Computed values

## ordered Ga₀.₅Al₀.₅Sb [R3m]
LAK results
computed min. direct gap: 0.895 eV

## PtSnTe₄ [P2/m]
rev-vdW-DF2 results
electronic DOS in a window of about ±0.2 eV centered on the Fermi energy: 0.383 states/eV per atom

## MnS2 [Pnnm], +4.5% biaxial strain in the (001) plane
r²SCAN results
remark: doubtful
electronic DOS in a window of about ±0.2 eV centered on the Fermi energy: 0.476 states/eV per atom

## CaO₆PbSn₂ [P4/mmm]
MACE-MPA-0 (machine-learned potential) results
V/N: 13.7 Å^3/atom